Calculated properties

Sn3InNaGe2 (P21212) (temperature: 300) was studied in DFT-r2SCAN, where its largest eigenvalue of κ_lat (r2SCAN, phonon BTE, T = 300 K) equals 1.93 W m⁻¹ K⁻¹, its direction-averaged phonon thermal conductivity of the isotopically pure crystal at 300 K from the Boltzmann transport equation with r2SCAN equals 1.66 W m⁻¹ K⁻¹, its 4ph scattering rate Γ_4ph normalised by the total rate for heat-carrying modes at 300 K (BTE with r2SCAN force constants) equals 11.5 %, its κ-weighted median phonon MFP (r2SCAN, BTE, 300 K) equals 85.3 nm, its r2SCAN-BTE κl ∥ a at 300 K equals 1.64 W m⁻¹ K⁻¹ and its phonon thermal conductivity along b at 300 K from r²SCAN Boltzmann transport calculations equals 1.93 W m⁻¹ K⁻¹.

Within DFT-r2SCAN, Al2GaAs3 (P3m1) (temperature: 300) is found to have a largest eigenvalue of κ_lat (r2SCAN, phonon BTE, T = 300 K) of 50.71 W m⁻¹ K⁻¹, a direction-averaged phonon thermal conductivity of the isotopically pure crystal at 300 K from the Boltzmann transport equation with r2SCAN of 46.86 W m⁻¹ K⁻¹, a 4ph scattering rate Γ_4ph normalised by the total rate for heat-carrying modes at 300 K (BTE with r2SCAN force constants) of 10.4 %, a κ-weighted median phonon MFP (r2SCAN, BTE, 300 K) of 211.6 nm, a r2SCAN-BTE κl ∥ a at 300 K of 50.71 W m⁻¹ K⁻¹ and a phonon thermal conductivity along b at 300 K from r²SCAN Boltzmann transport calculations of 50.71 W m⁻¹ K⁻¹.

GaMg2SbN4 (I-4) (temperature: 300) was studied in DFT-r2SCAN, where its largest eigenvalue of κ_lat (r2SCAN, phonon BTE, T = 300 K) equals 58.91 W m⁻¹ K⁻¹, its direction-averaged phonon thermal conductivity of the isotopically pure crystal at 300 K from the Boltzmann transport equation with r2SCAN equals 57.35 W m⁻¹ K⁻¹, its 4ph scattering rate Γ_4ph normalised by the total rate for heat-carrying modes at 300 K (BTE with r2SCAN force constants) equals 2.2 %, its κ-weighted median phonon MFP (r2SCAN, BTE, 300 K) equals 287.4 nm, its r2SCAN-BTE κl ∥ a at 300 K equals 53.36 W m⁻¹ K⁻¹ and its phonon thermal conductivity along b at 300 K from r²SCAN Boltzmann transport calculations equals 53.36 W m⁻¹ K⁻¹.

Within r2SCAN+rVV10, zinc-blende beryllium telluride (temperature: 300) is found to have a largest eigenvalue of κ_lat (r2SCAN, phonon BTE, T = 300 K) of 83.42 W m⁻¹ K⁻¹, a direction-averaged phonon thermal conductivity of the isotopically pure crystal at 300 K from the Boltzmann transport equation with r2SCAN of 168.91 W m⁻¹ K⁻¹, a 4ph scattering rate Γ_4ph normalised by the total rate for heat-carrying modes at 300 K (BTE with r2SCAN force constants) of 10.7 %, a κ-weighted median phonon MFP (r2SCAN, BTE, 300 K) of 177.3 nm, a r2SCAN-BTE κl ∥ a at 300 K of 83.42 W m⁻¹ K⁻¹ and a phonon thermal conductivity along b at 300 K from r²SCAN Boltzmann transport calculations of 83.42 W m⁻¹ K⁻¹.

Within r2SCAN+rVV10, HfEr2S5 (C2/m) is found to have a largest eigenvalue of κ_lat (r2SCAN, phonon BTE, T = 300 K) of 4.60 W m⁻¹ K⁻¹.

Cu2WO4 (P-1) was studied in DFT-r2SCAN, where its largest eigenvalue of κ_lat (r2SCAN, phonon BTE, T = 300 K) equals 1.67 W m⁻¹ K⁻¹, its direction-averaged phonon thermal conductivity of the isotopically pure crystal at 300 K from the Boltzmann transport equation with r2SCAN equals 1.20 W m⁻¹ K⁻¹, its 4ph scattering rate Γ_4ph normalised by the total rate for heat-carrying modes at 300 K (BTE with r2SCAN force constants) equals 18.2 %, its κ-weighted median phonon MFP (r2SCAN, BTE, 300 K) equals 8.1 nm, its r2SCAN-BTE κl ∥ a at 300 K equals 1.57 W m⁻¹ K⁻¹ and its phonon thermal conductivity along b at 300 K from r²SCAN Boltzmann transport calculations equals 0.93 W m⁻¹ K⁻¹.

Within DFT-r2SCAN, Sn3HfO8 (Cmmm) (temperature: 300) is found to have a largest eigenvalue of κ_lat (r2SCAN, phonon BTE, T = 300 K) of 36.69 W m⁻¹ K⁻¹, a direction-averaged phonon thermal conductivity of the isotopically pure crystal at 300 K from the Boltzmann transport equation with r2SCAN of 30.51 W m⁻¹ K⁻¹, a 4ph scattering rate Γ_4ph normalised by the total rate for heat-carrying modes at 300 K (BTE with r2SCAN force constants) of 3.8 %, a κ-weighted median phonon MFP (r2SCAN, BTE, 300 K) of 84.6 nm, a r2SCAN-BTE κl ∥ a at 300 K of 27.00 W m⁻¹ K⁻¹ and a phonon thermal conductivity along b at 300 K from r²SCAN Boltzmann transport calculations of 25.09 W m⁻¹ K⁻¹.

SnCdCu2Te3S (Cm) was studied in r2SCAN+rVV10, where its largest eigenvalue of κ_lat (r2SCAN, phonon BTE, T = 300 K) equals 4.41 W m⁻¹ K⁻¹.

Within DFT-r2SCAN, Nb2TaB3O12 (I41/amd) (temperature: 300) is found to have a largest eigenvalue of κ_lat (r2SCAN, phonon BTE, T = 300 K) of 35.43 W m⁻¹ K⁻¹, a direction-averaged phonon thermal conductivity of the isotopically pure crystal at 300 K from the Boltzmann transport equation with r2SCAN of 32.25 W m⁻¹ K⁻¹, a 4ph scattering rate Γ_4ph normalised by the total rate for heat-carrying modes at 300 K (BTE with r2SCAN force constants) of 2.2 %, a κ-weighted median phonon MFP (r2SCAN, BTE, 300 K) of 184.3 nm, a r2SCAN-BTE κl ∥ a at 300 K of 30.50 W m⁻¹ K⁻¹ and a phonon thermal conductivity along b at 300 K from r²SCAN Boltzmann transport calculations of 30.50 W m⁻¹ K⁻¹.

spinel magnesium scandium sulfide (temperature: 300) was studied in DFT-r2SCAN, where its largest eigenvalue of κ_lat (r2SCAN, phonon BTE, T = 300 K) equals 10.31 W m⁻¹ K⁻¹, its direction-averaged phonon thermal conductivity of the isotopically pure crystal at 300 K from the Boltzmann transport equation with r2SCAN equals 10.37 W m⁻¹ K⁻¹, its 4ph scattering rate Γ_4ph normalised by the total rate for heat-carrying modes at 300 K (BTE with r2SCAN force constants) equals 6.4 %, its κ-weighted median phonon MFP (r2SCAN, BTE, 300 K) equals 128.2 nm, its r2SCAN-BTE κl ∥ a at 300 K equals 10.31 W m⁻¹ K⁻¹ and its phonon thermal conductivity along b at 300 K from r²SCAN Boltzmann transport calculations equals 10.31 W m⁻¹ K⁻¹.

Within DFT-r2SCAN, Sc2MgO4 (Fd-3m) is found to have a largest eigenvalue of κ_lat (r2SCAN, phonon BTE, T = 300 K) of 23.13 W m⁻¹ K⁻¹ and a κ_lat/α_linear (r2SCAN, 300 K) of 3.42 MW/m.

Within DFT-r2SCAN, Ga4Rb4Ge19 (P-43n) (temperature: 300) is found to have a largest eigenvalue of κ_lat (r2SCAN, phonon BTE, T = 300 K) of 4.28 W m⁻¹ K⁻¹, a direction-averaged phonon thermal conductivity of the isotopically pure crystal at 300 K from the Boltzmann transport equation with r2SCAN of 4.40 W m⁻¹ K⁻¹, a proportion of the scattering of heat-conducting phonons due to four-phonon processes at 300 K with the r²SCAN meta-GGA of 8 %, a κ-weighted median phonon MFP (r2SCAN, BTE, 300 K) of 106.5 nm, a r2SCAN-BTE κl ∥ a at 300 K of 4.28 W m⁻¹ K⁻¹ and a phonon thermal conductivity along b at 300 K from r²SCAN Boltzmann transport calculations of 4.28 W m⁻¹ K⁻¹.